Simulation summary

Formula & Symmetry & System & Method & Result \\
\hline
hexagonal ordered GaTe$_{0.5}$S$_{0.5}$ & P6$_3$mc & (0001) biaxial strain, ε = +2.4% & HSE06+D3 & lowest optical-branch frequency at the BZ center (negative for an imaginary mode) 16.66 cm-1 \\
trigonal CdTiTeO$_6$ & P312 & - & r²SCAN & lowest optical-branch frequency at the BZ center (negative for an imaginary mode) 89.67 cm-1 \\
tetragonal RhSn$_2$ & I4/mcm & (001) biaxial strain, ε = -1% & r²SCAN & lowest optical-branch frequency at the BZ center (negative for an imaginary mode) 95.31 cm-1 \\
rhombohedral Hg$_4$MgSeTe$_4$ & R3m & - & N12 & lowest optical-branch frequency at the BZ center (negative for an imaginary mode) 16.76 cm-1 \\
Zr2MoCu & Fm-3m & - & GGA-PBEsol & lowest optical-branch frequency at the BZ center (negative for an imaginary mode) 151.1 cm-1; electron-phonon coupling constant λ 0.397; electronic MFP λ$_e$ (T = 300 K) 5.536 nm \\
cubic ordered Sr$_{0.25}$Ca$_{0.75}$O & Pm-3m & (001) biaxial strain, ε = +1% & r²SCAN & lowest optical-branch frequency at the BZ center (negative for an imaginary mode) 148.4 cm-1; mean electronic dielectric constant ε$_∞$ 3.522; n$_∞$ (orientational average) 1.877; optical birefringence (extraordinary minus ordinary) 0.003 \\
tetragonal TiRu$_4$Al$_3$ & I4/mmm & - & HSEsol & lowest optical-branch frequency at the BZ center (negative for an imaginary mode) 160.5 cm-1 \\
tetragonal NbNi$_2$ & I4/mmm & - & MACE-MPA-0 (machine-learned potential) & lowest optical-branch frequency at the BZ center (negative for an imaginary mode) 161.9 cm-1 \\
hexagonal LuHfN & P-6m2 & - & GGA-PBEsol & lowest optical-branch frequency at the BZ center (negative for an imaginary mode) 49.72 cm-1 \\
orthorhombic MgZn$_2$Al$_3$ & Cmmm & - & PET-OMat-S (machine-learned potential) & lowest optical-branch frequency at the BZ center (negative for an imaginary mode) 83.40 cm-1 \\
trigonal TaWSe$_3$Te & P3m1 & (0001) biaxial strain, ε = +1.5% & rVV10 & lowest optical-branch frequency at the BZ center (negative for an imaginary mode) 17.91 cm-1 \\
monoclinic Mg$_2$SnS$_3$O & Cm & sheared by +1.8% between the [001] and [010] axes & PET-OMAD-S (machine-learned potential) & lowest optical-branch frequency at the BZ center (negative for an imaginary mode) 78.06 cm-1 \\